Within rev-vdW-DF2//r²SCAN+rVV10, the etch step (*Si)3Si(OH) + H2O(g) + NH3(g) → (*Si)2Si(OH)2 + *SiH + NH3(g) (H2O breaking the Si-Si back bond, with NH3 as the proton's relay) on Si(111) surface with each topmost Si atom bonded to one H atom (1.15 nm² cell) (remark: not checked against measurements) is found to have a co-adsorption energy of both molecules before reaction (negative if bound) of -0.97 eV, a reaction energy (from the separated reactants to the separated products) of -0.10 eV, a reaction energy (from the separated reactants to the adsorbed products, before desorption) of -0.28 eV and a desorption energy of the gaseous product of 0.19 eV. Within ωB97M-V//r²SCAN+rVV10 with a CCSD(T) cluster correction, the etch step (*O)3Si(OH) + HF(g) + NH3(g) → (*O)3SiF + H2O(g) + NH3(g) (HF replacing OH, with NH3 as the proton's relay) on amorphous SiO2 surface with an OH density of 4.1 nm⁻² (at a site where one Si atom starts bonded to O at 1.59, O at 1.61, O at 1.64, O at 1.65 Å, 1.45 nm² cell) (remark: not checked against measurements; a proton is already shared or passed in the adsorbed state; one patch of a glass that a learned potential made; one site of one small amorphous model; the surface is metastable, as it has a lower form) is found to have a co-adsorption energy of both molecules before reaction (negative if bound) of -1.53 eV. The etch step (*Ge)(*Si)Si(OH)2 + H2O(g) + H2O(g) → (*Si)Si(OH)3 + *GeH + H2O(g) (H2O breaking the Si-Ge back bond, with a second H2O as the proton's relay; once the site has reacted with 1 H2O) on Si0.5Ge0.5(100)-2×1 with one H saturating the dangling bond of each dimer atom (at the Si that starts bonded to O at 1.64, O at 1.65, Si at 2.36 and Ge at 2.40 Å, whose 2.40 Å bond breaks, 1.22 nm² cell) was studied in RPBE//r²SCAN+rVV10 (remark: not checked against measurements; one random arrangement of the alloy), where its co-adsorption energy of both molecules before reaction (negative if bound) equals -0.47 eV, its reaction energy (from the separated reactants to the separated products) equals -0.06 eV, its reaction energy (from the separated reactants to the adsorbed products, before desorption) equals -0.03 eV and its desorption energy of the gaseous product equals -0.03 eV. Within HSE06-D3(BJ)//r²SCAN+rVV10, the etch step (*Ge)SiH2F + HF(g) + H2O(g) → *GeH + H2O(g) + SiH2F2(g) (HF breaking the last Si-Ge back bond, with H2O as the proton's relay) on Ge(111), with one H on each top Ge atom (1.25 nm² cell) (remark: not checked against measurements) is found to have a co-adsorption energy of both molecules before reaction (negative if bound) of -0.71 eV, a reaction energy (from the separated reactants to the separated products) of -0.92 eV, a reaction energy (from the separated reactants to the adsorbed products, before desorption) of -1.41 eV and a desorption energy of both gaseous products of 0.49 eV. The etch step (*N)2(*NH)SiH + HF(g) + HF(g) → (*N)(*NH)SiHF + *NH + HF(g) (HF breaking the Si-N back bond (to *N), with a second HF as the proton's relay) on Si-H/NH-terminated β-Si3N4(0001) at 6.0 and 6.0 nm⁻² respectively (1.50 nm² cell) was studied in RPBE//r²SCAN+rVV10 (remark: not checked against measurements), where its co-adsorption energy of both molecules before reaction (negative if bound) equals -0.52 eV, its reaction energy (from the separated reactants to the separated products) equals 0.58 eV, its reaction energy (from the separated reactants to the separated products, at the best site found) equals -0.15 eV and its reaction energy (from the separated reactants to the adsorbed products, before desorption) equals 0.40 eV.